Simulation summary

Within r2SCAN, orthorhombic Ga3PSb2 [Imm2] is found to have a softest optical mode frequency at q = 0 (negative if unstable) of 59.79 cm^-1, an isotropic average of the lattice thermal conductivity tensor at 300 K of 22.08 W/(m·K) and an orientation-averaged phonon thermal conductivity at 300 K for isotopically pure material of 22.78 W/(m·K).
Within MACE-MPA-0 (machine-learned potential), cubic AuPbBi [F-43m] is found to have a softest optical mode frequency at q = 0 (negative if unstable) of 63.40 cm^-1.